Computed values

[r²SCAN+rVV10] Pt₃Se₄Te₂ (P3m1), external pressure of 1 GPa: electronic DOS in a window of about ±0.2 eV centered on the Fermi energy = 0.295 states/eV per atom